Relaxed structures from a DFT study of the reaction RuO4 → RuO3* + O* (dissociative adsorption) on bare Rh(111)

They can include metastable forms and reference structures, such as a clean host or a free molecule. Learned potentials proposed many of the starting structures, and made any amorphous part.

A slab (O4Rh64Ru, net moment 2.6 μB), relaxed in r2SCAN+rVV10 with the first 32 atoms held:
69
Lattice="10.7142 0 0 -5.3571 9.2788 0 0 0 25" pbc="T T F"
Rh 0 1.546 6
Rh 2.679 1.546 6
Rh 5.357 1.546 6
Rh 8.036 1.546 6
Rh -1.339 3.866 6
Rh 1.339 3.866 6
Rh 4.018 3.866 6
Rh 6.696 3.866 6
Rh -2.679 6.186 6
Rh 0 6.186 6
Rh 2.679 6.186 6
Rh 5.357 6.186 6
Rh -4.018 8.506 6
Rh -1.339 8.506 6
Rh 1.339 8.506 6
Rh 4.018 8.506 6
Rh 1.339 0.773 8.187
Rh 4.018 0.773 8.187
Rh 6.696 0.773 8.187
Rh 9.375 0.773 8.187
Rh 0 3.093 8.187
Rh 2.679 3.093 8.187
Rh 5.357 3.093 8.187
Rh 8.036 3.093 8.187
Rh -1.339 5.413 8.187
Rh 1.339 5.413 8.187
Rh 4.018 5.413 8.187
Rh 6.696 5.413 8.187
Rh -2.679 7.732 8.187
Rh 0 7.732 8.187
Rh 2.679 7.732 8.187
Rh 5.357 7.732 8.187
Rh 0.004 0 10.334
Rh 8.031 -0.001 10.334
Rh 4.018 2.321 10.34
Rh 9.375 2.315 10.336
Rh 2.669 4.635 10.332
Rh 5.367 4.635 10.332
Rh -4.013 6.959 10.328
Rh 1.334 6.959 10.328
Rh 4.018 6.958 10.33
Rh 2.682 0.021 10.367
Rh 5.353 0.021 10.367
Rh 1.356 2.309 10.356
Rh 6.679 2.309 10.356
Rh 0.017 4.62 10.369
Rh 8.019 4.621 10.369
Rh -1.339 6.972 10.366
Rh -0.039 1.522 12.486
Rh 8.074 1.522 12.485
Rh -1.34 3.865 12.498
Rh 4.018 4.024 12.461
Rh -2.687 6.167 12.497
Rh 0.007 6.167 12.497
Rh 2.664 6.225 12.493
Rh 5.371 6.225 12.493
Rh -4.048 8.465 12.491
Rh -1.339 8.454 12.528
Rh 1.368 8.465 12.491
Rh 4.018 8.503 12.496
Rh 2.587 1.502 12.601
Rh 5.448 1.502 12.602
Rh 1.35 3.875 12.59
Rh 6.686 3.875 12.59
O 4.017 1.016 14.016
O 2.103 2.784 14.118
O 5.933 2.783 14.119
Ru 4.018 2.966 14.619
O 4.016 3.841 16.029

A slab (O4Rh64Ru, net moment 2 μB), relaxed in r2SCAN+rVV10 with the first 32 atoms held:
69
Lattice="10.7142 0 0 -5.3571 9.2788 0 0 0 25" pbc="T T F"
Rh 0 1.546 6
Rh 2.679 1.546 6
Rh 5.357 1.546 6
Rh 8.036 1.546 6
Rh -1.339 3.866 6
Rh 1.339 3.866 6
Rh 4.018 3.866 6
Rh 6.696 3.866 6
Rh -2.679 6.186 6
Rh 0 6.186 6
Rh 2.679 6.186 6
Rh 5.357 6.186 6
Rh -4.018 8.506 6
Rh -1.339 8.506 6
Rh 1.339 8.506 6
Rh 4.018 8.506 6
Rh 1.339 0.773 8.187
Rh 4.018 0.773 8.187
Rh 6.696 0.773 8.187
Rh 9.375 0.773 8.187
Rh 0 3.093 8.187
Rh 2.679 3.093 8.187
Rh 5.357 3.093 8.187
Rh 8.036 3.093 8.187
Rh -1.339 5.413 8.187
Rh 1.339 5.413 8.187
Rh 4.018 5.413 8.187
Rh 6.696 5.413 8.187
Rh -2.679 7.732 8.187
Rh 0 7.732 8.187
Rh 2.679 7.732 8.187
Rh 5.357 7.732 8.187
Rh 0.001 0.002 10.333
Rh 2.679 0.004 10.321
Rh 5.358 0.017 10.343
Rh 8.031 0.011 10.335
Rh 9.37 2.324 10.337
Rh 0.007 4.641 10.333
Rh 8.025 4.636 10.345
Rh -1.341 6.973 10.349
Rh 1.344 6.965 10.331
Rh 4.022 6.953 10.332
Rh 6.694 6.957 10.334
Rh 1.353 2.314 10.351
Rh 4.02 2.328 10.353
Rh 6.682 2.33 10.386
Rh 2.699 4.629 10.36
Rh 5.358 4.628 10.363
Rh 0.005 1.545 12.491
Rh 8.049 1.536 12.504
Rh -1.295 3.874 12.489
Rh 1.329 3.863 12.488
Rh -2.654 6.223 12.487
Rh 0.005 6.205 12.486
Rh 2.664 6.202 12.49
Rh 5.348 6.216 12.487
Rh -4.069 8.482 12.489
Rh 1.387 8.483 12.494
Rh 4.015 8.518 12.491
Rh 2.623 1.537 12.56
Rh 5.382 1.516 12.618
Rh 3.973 3.922 12.611
Rh 6.779 3.914 12.567
Rh -1.344 8.466 12.558
O 3.946 0.719 13.776
O 6.854 4.27 14.506
O 4.035 3.686 14.57
Ru 5.658 2.94 14.783
O 6.021 1.692 15.835

A slab (O4Rh64Ru, net moment 1.8 μB), relaxed in r2SCAN+rVV10 with the first 32 atoms held:
69
Lattice="10.7142 0 0 -5.3571 9.2788 0 0 0 25" pbc="T T F"
Rh 0 1.546 6
Rh 2.679 1.546 6
Rh 5.357 1.546 6
Rh 8.036 1.546 6
Rh -1.339 3.866 6
Rh 1.339 3.866 6
Rh 4.018 3.866 6
Rh 6.696 3.866 6
Rh -2.679 6.186 6
Rh 0 6.186 6
Rh 2.679 6.186 6
Rh 5.357 6.186 6
Rh -4.018 8.506 6
Rh -1.339 8.506 6
Rh 1.339 8.506 6
Rh 4.018 8.506 6
Rh 1.339 0.773 8.187
Rh 4.018 0.773 8.187
Rh 6.696 0.773 8.187
Rh 9.375 0.773 8.187
Rh 0 3.093 8.187
Rh 2.679 3.093 8.187
Rh 5.357 3.093 8.187
Rh 8.036 3.093 8.187
Rh -1.339 5.413 8.187
Rh 1.339 5.413 8.187
Rh 4.018 5.413 8.187
Rh 6.696 5.413 8.187
Rh -2.679 7.732 8.187
Rh 0 7.732 8.187
Rh 2.679 7.732 8.187
Rh 5.357 7.732 8.187
Rh 0 0 10.34
Rh 4.014 2.313 10.338
Rh 6.7 2.313 10.339
Rh -2.673 4.643 10.332
Rh 0 4.649 10.344
Rh 2.673 4.643 10.331
Rh 5.357 4.64 10.336
Rh -4.016 6.962 10.335
Rh 4.016 6.962 10.335
Rh -2.667 9.272 10.335
Rh 2.667 9.271 10.335
Rh 1.354 2.306 10.373
Rh 9.36 2.306 10.373
Rh -1.337 6.981 10.356
Rh 1.337 6.981 10.356
Rh 0 9.278 10.356
Rh 5.357 1.736 12.445
Rh 0 1.555 12.501
Rh -1.338 3.866 12.496
Rh 1.339 3.865 12.496
Rh 3.977 3.927 12.496
Rh 6.737 3.927 12.496
Rh -2.673 6.181 12.489
Rh 0 6.195 12.497
Rh 2.673 6.181 12.489
Rh 5.357 6.193 12.494
Rh -4.055 8.49 12.489
Rh 4.055 8.489 12.489
Rh 2.674 1.541 12.597
Rh 8.041 1.541 12.596
Rh -1.39 8.489 12.59
Rh 1.39 8.488 12.593
O 3.46 0.322 14.124
O 7.25 0.324 14.126
O 5.358 2.085 14.376
Ru 5.358 0.263 14.7
O -0.016 8.685 16.132

A slab (O4Rh64Ru, net moment 1.8 μB), relaxed in r2SCAN+rVV10 with the first 32 atoms held:
69
Lattice="10.7142 0 0 -5.3571 9.2788 0 0 0 25" pbc="T T F"
Rh 0 1.546 6
Rh 2.679 1.546 6
Rh 5.357 1.546 6
Rh 8.036 1.546 6
Rh -1.339 3.866 6
Rh 1.339 3.866 6
Rh 4.018 3.866 6
Rh 6.696 3.866 6
Rh -2.679 6.186 6
Rh 0 6.186 6
Rh 2.679 6.186 6
Rh 5.357 6.186 6
Rh -4.018 8.506 6
Rh -1.339 8.506 6
Rh 1.339 8.506 6
Rh 4.018 8.506 6
Rh 1.339 0.773 8.187
Rh 4.018 0.773 8.187
Rh 6.696 0.773 8.187
Rh 9.375 0.773 8.187
Rh 0 3.093 8.187
Rh 2.679 3.093 8.187
Rh 5.357 3.093 8.187
Rh 8.036 3.093 8.187
Rh -1.339 5.413 8.187
Rh 1.339 5.413 8.187
Rh 4.018 5.413 8.187
Rh 6.696 5.413 8.187
Rh -2.679 7.732 8.187
Rh 0 7.732 8.187
Rh 2.679 7.732 8.187
Rh 5.357 7.732 8.187
Rh 0 -0.001 10.344
Rh 4.012 2.323 10.313
Rh 6.703 2.324 10.312
Rh 0 4.639 10.342
Rh 5.357 4.646 10.331
Rh -4.018 6.959 10.344
Rh 4.018 6.959 10.344
Rh -2.685 9.275 10.331
Rh 0 9.271 10.312
Rh 2.685 9.275 10.331
Rh 1.353 2.308 10.372
Rh 9.361 2.308 10.372
Rh 2.696 4.633 10.372
Rh 8.019 4.633 10.372
Rh -1.342 6.977 10.372
Rh 1.342 6.977 10.372
Rh 5.358 1.546 12.319
Rh 0 1.553 12.506
Rh -1.338 3.867 12.504
Rh 1.338 3.867 12.504
Rh -2.673 6.183 12.507
Rh 0 6.184 12.504
Rh 2.673 6.183 12.507
Rh 5.357 6.215 12.499
Rh -4.043 8.491 12.499
Rh 4.043 8.491 12.499
Rh 2.656 1.537 12.565
Rh 8.059 1.537 12.564
Rh 4.015 3.891 12.565
Rh 6.699 3.891 12.565
Rh -1.359 8.491 12.565
Rh 1.359 8.49 12.564
O 3.935 0.728 14.041
O 6.774 0.729 14.037
O 5.356 3.192 14.042
Ru 5.355 1.55 15.066
O 5.351 1.55 16.724

A slab (O4Rh64Ru, net moment 1.8 μB), relaxed in r2SCAN+rVV10 with the first 32 atoms held:
69
Lattice="10.7142 0 0 -5.3571 9.2788 0 0 0 25" pbc="T T F"
Rh 0 1.546 6
Rh 2.679 1.546 6
Rh 5.357 1.546 6
Rh 8.036 1.546 6
Rh -1.339 3.866 6
Rh 1.339 3.866 6
Rh 4.018 3.866 6
Rh 6.696 3.866 6
Rh -2.679 6.186 6
Rh 0 6.186 6
Rh 2.679 6.186 6
Rh 5.357 6.186 6
Rh -4.018 8.506 6
Rh -1.339 8.506 6
Rh 1.339 8.506 6
Rh 4.018 8.506 6
Rh 1.339 0.773 8.187
Rh 4.018 0.773 8.187
Rh 6.696 0.773 8.187
Rh 9.375 0.773 8.187
Rh 0 3.093 8.187
Rh 2.679 3.093 8.187
Rh 5.357 3.093 8.187
Rh 8.036 3.093 8.187
Rh -1.339 5.413 8.187
Rh 1.339 5.413 8.187
Rh 4.018 5.413 8.187
Rh 6.696 5.413 8.187
Rh -2.679 7.732 8.187
Rh 0 7.732 8.187
Rh 2.679 7.732 8.187
Rh 5.357 7.732 8.187
Rh -1.339 2.321 10.334
Rh 4.018 2.317 10.33
Rh 0.003 4.636 10.336
Rh 8.032 4.636 10.336
Rh -2.68 9.275 10.324
Rh 0.002 9.275 10.324
Rh 2.68 9.273 10.334
Rh 5.356 9.273 10.334
Rh 1.354 2.319 10.357
Rh 6.681 2.319 10.357
Rh 2.684 4.638 10.358
Rh 5.352 4.638 10.358
Rh 4.018 6.939 10.371
Rh -1.339 6.971 10.35
Rh 1.355 6.951 10.352
Rh 6.68 6.951 10.353
Rh 0.004 1.542 12.492
Rh 8.032 1.542 12.492
Rh 1.317 3.835 12.498
Rh 6.718 3.835 12.498
Rh -1.339 3.863 12.493
Rh 4.018 3.87 12.521
Rh -2.65 6.2 12.486
Rh -0.028 6.2 12.486
Rh -4.055 8.5 12.487
Rh 1.377 8.5 12.487
Rh 4.018 8.535 12.489
Rh 2.658 1.551 12.573
Rh 5.378 1.551 12.573
Rh 2.623 6.205 12.573
Rh 5.413 6.205 12.574
Rh -1.339 8.486 12.573
O 4.018 0.762 13.782
O 2.572 5.877 14.525
O 5.463 5.876 14.525
Ru 4.017 4.831 14.784
O 4.017 3.56 15.868

A slab (O4Rh64Ru, net moment 2.3 μB), relaxed in r2SCAN+rVV10 with the first 32 atoms held:
69
Lattice="10.7142 0 0 -5.3571 9.2788 0 0 0 25" pbc="T T F"
Rh 0 1.546 6
Rh 2.679 1.546 6
Rh 5.357 1.546 6
Rh 8.036 1.546 6
Rh -1.339 3.866 6
Rh 1.339 3.866 6
Rh 4.018 3.866 6
Rh 6.696 3.866 6
Rh -2.679 6.186 6
Rh 0 6.186 6
Rh 2.679 6.186 6
Rh 5.357 6.186 6
Rh -4.018 8.506 6
Rh -1.339 8.506 6
Rh 1.339 8.506 6
Rh 4.018 8.506 6
Rh 1.339 0.773 8.187
Rh 4.018 0.773 8.187
Rh 6.696 0.773 8.187
Rh 9.375 0.773 8.187
Rh 0 3.093 8.187
Rh 2.679 3.093 8.187
Rh 5.357 3.093 8.187
Rh 8.036 3.093 8.187
Rh -1.339 5.413 8.187
Rh 1.339 5.413 8.187
Rh 4.018 5.413 8.187
Rh 6.696 5.413 8.187
Rh -2.679 7.732 8.187
Rh 0 7.732 8.187
Rh 2.679 7.732 8.187
Rh 5.357 7.732 8.187
Rh 2.684 -0.001 10.323
Rh 5.367 0.002 10.325
Rh 8.037 0.005 10.338
Rh -1.341 2.325 10.337
Rh 4.021 2.311 10.322
Rh 0.004 4.639 10.338
Rh 5.351 4.632 10.331
Rh 8.031 4.635 10.345
Rh -4.018 6.961 10.329
Rh -5.356 9.277 10.334
Rh 1.357 2.32 10.356
Rh 6.683 2.337 10.388
Rh 2.681 4.646 10.36
Rh 4.026 6.945 10.369
Rh -1.332 6.969 10.353
Rh 1.363 6.954 10.363
Rh 0.002 1.541 12.494
Rh 8.025 1.566 12.498
Rh 1.313 3.839 12.498
Rh -1.33 3.863 12.499
Rh 3.987 3.853 12.482
Rh -2.63 6.22 12.48
Rh -0.006 6.198 12.489
Rh 5.404 6.191 12.513
Rh -4.054 8.5 12.483
Rh 1.39 8.494 12.495
Rh 4.027 8.531 12.488
Rh 2.653 1.54 12.571
Rh 5.377 1.539 12.579
Rh 6.688 3.871 12.603
Rh 2.663 6.205 12.622
Rh -1.33 8.486 12.574
O 4.015 0.755 13.787
O 6.001 5.145 14.179
O 2.956 5.855 14.542
Ru 4.269 4.631 14.746
O 4.145 3.408 15.877

A slab (O4Rh64Ru, net moment 1.5 μB), relaxed in r2SCAN+rVV10 with the first 32 atoms held:
69
Lattice="10.7142 0 0 -5.3571 9.2788 0 0 0 25" pbc="T T F"
Rh 0 1.546 6
Rh 2.679 1.546 6
Rh 5.357 1.546 6
Rh 8.036 1.546 6
Rh -1.339 3.866 6
Rh 1.339 3.866 6
Rh 4.018 3.866 6
Rh 6.696 3.866 6
Rh -2.679 6.186 6
Rh 0 6.186 6
Rh 2.679 6.186 6
Rh 5.357 6.186 6
Rh -4.018 8.506 6
Rh -1.339 8.506 6
Rh 1.339 8.506 6
Rh 4.018 8.506 6
Rh 1.339 0.773 8.187
Rh 4.018 0.773 8.187
Rh 6.696 0.773 8.187
Rh 9.375 0.773 8.187
Rh 0 3.093 8.187
Rh 2.679 3.093 8.187
Rh 5.357 3.093 8.187
Rh 8.036 3.093 8.187
Rh -1.339 5.413 8.187
Rh 1.339 5.413 8.187
Rh 4.018 5.413 8.187
Rh 6.696 5.413 8.187
Rh -2.679 7.732 8.187
Rh 0 7.732 8.187
Rh 2.679 7.732 8.187
Rh 5.357 7.732 8.187
Rh 2.674 0.008 10.324
Rh 5.363 0.004 10.325
Rh -1.339 2.32 10.336
Rh 4.013 2.344 10.347
Rh -2.676 4.638 10.334
Rh 0 4.638 10.337
Rh -4.016 6.962 10.339
Rh -1.339 6.977 10.346
Rh 1.348 6.961 10.337
Rh 4.031 6.953 10.342
Rh 2.686 9.274 10.34
Rh 1.349 2.319 10.362
Rh 6.684 2.319 10.356
Rh 2.679 4.655 10.356
Rh 5.357 4.653 10.357
Rh 5.344 9.268 10.364
Rh -0.002 1.537 12.497
Rh 8.035 1.544 12.494
Rh 1.329 3.848 12.505
Rh 6.72 3.82 12.497
Rh -1.332 3.859 12.497
Rh 4.021 3.904 12.538
Rh -2.626 6.204 12.485
Rh -0.031 6.193 12.486
Rh 2.604 6.202 12.545
Rh 5.482 6.165 12.541
Rh -4.038 8.502 12.489
Rh 1.339 8.517 12.473
Rh 2.657 1.566 12.577
Rh 5.37 1.569 12.572
Rh -1.341 8.497 12.568
Rh 4.022 8.49 12.574
O 4.016 0.774 13.786
O 3.108 7.218 14.19
O 5.597 6.028 14.507
Ru 3.86 5.53 14.648
O 3.252 4.489 15.799

A slab (O4Rh64Ru, net moment 1.9 μB), relaxed in r2SCAN+rVV10 with the first 32 atoms held:
69
Lattice="10.7142 0 0 -5.3571 9.2788 0 0 0 25" pbc="T T F"
Rh 0 1.546 6
Rh 2.679 1.546 6
Rh 5.357 1.546 6
Rh 8.036 1.546 6
Rh -1.339 3.866 6
Rh 1.339 3.866 6
Rh 4.018 3.866 6
Rh 6.696 3.866 6
Rh -2.679 6.186 6
Rh 0 6.186 6
Rh 2.679 6.186 6
Rh 5.357 6.186 6
Rh -4.018 8.506 6
Rh -1.339 8.506 6
Rh 1.339 8.506 6
Rh 4.018 8.506 6
Rh 1.339 0.773 8.187
Rh 4.018 0.773 8.187
Rh 6.696 0.773 8.187
Rh 9.375 0.773 8.187
Rh 0 3.093 8.187
Rh 2.679 3.093 8.187
Rh 5.357 3.093 8.187
Rh 8.036 3.093 8.187
Rh -1.339 5.413 8.187
Rh 1.339 5.413 8.187
Rh 4.018 5.413 8.187
Rh 6.696 5.413 8.187
Rh -2.679 7.732 8.187
Rh 0 7.732 8.187
Rh 2.679 7.732 8.187
Rh 5.357 7.732 8.187
Rh 1.345 2.319 10.333
Rh 4.023 2.313 10.329
Rh 6.691 2.313 10.329
Rh 9.369 2.319 10.333
Rh 0 4.638 10.333
Rh 5.357 4.637 10.33
Rh -4.013 6.956 10.336
Rh 4.013 6.956 10.336
Rh 5.357 9.277 10.329
Rh 2.69 4.638 10.356
Rh 8.024 4.638 10.356
Rh -1.33 6.957 10.357
Rh 1.33 6.957 10.357
Rh -2.656 9.272 10.355
Rh 0 9.272 10.391
Rh 2.656 9.272 10.355
Rh 2.622 1.539 12.491
Rh 8.092 1.539 12.491
Rh 0 1.559 12.49
Rh -1.349 3.86 12.491
Rh 1.348 3.86 12.491
Rh 0 6.138 12.534
Rh -2.709 6.158 12.499
Rh 2.709 6.158 12.499
Rh 5.357 6.236 12.491
Rh -4.039 8.514 12.486
Rh 4.039 8.514 12.486
Rh 5.357 1.552 12.565
Rh 4.001 3.878 12.58
Rh 6.713 3.878 12.58
Rh -1.388 8.536 12.566
Rh 1.389 8.535 12.566
O 5.357 3.107 13.793
O -1.446 8.191 14.518
O 1.447 8.189 14.518
Ru 0 7.145 14.771
O -0.002 5.888 15.875
